First-principles data

| Formula | Space group | Method | Heat of formation [eV/atom] |
|---|---|---|---|
| Li<sub>6</sub>Ba<sub>2</sub>Cd | P4/mmm | DFT-r2SCAN | -0.05 |